First-principles data

Rb2CuAgZn2Se4 in C2/m, -2.4% strain applied along the [100] axis
functional: DD-r²SCANH
calculated smallest direct gap: 3.417 eV